DFT results

LiSe3Ta (space group #161); PBEsol; electron effective mass m*: 0.34 mₑ
GeO8SiSr4 (space group #22); r²SCAN; electron effective mass m*: 0.42 mₑ
Cd4MgTe5 (space group #119); rev-vdW-DF2; electron effective mass m*: 0.07 mₑ
KNa2O4Sb (space group #121); PBEsol; electron effective mass m*: 0.45 mₑ
Ag2CdGeS2Se2 (space group #5); r²SCAN; electron effective mass m*: 0.11 mₑ
O11Sb2Ti4 (space group #12); vdW-DF3-opt2; electron effective mass m*: 1.59 mₑ
CsO2Rb (space group #20); PBEsol; electron effective mass m*: 1.05 mₑ
AgTlTe (space group Cmcm); PBEsol (remark: doubtful: the gap is so narrow that the bands may be inverted); electron effective mass m*: 0.07 mₑ
Bi2Ge2S5 (space group #164); r2SCAN+rVV10; electron effective mass m*: 0.23 mₑ
AlNaTe4Zn2 (space group #121); PBEsol; electron effective mass m*: 0.13 mₑ
LiAgZnGeTe4 (space group I-4); MS-PBEl (remark: doubtful); electron effective mass m*: 0.25 mₑ
S6SnTi2 (space group #12); HLE17; electron effective mass m*: 0.92 mₑ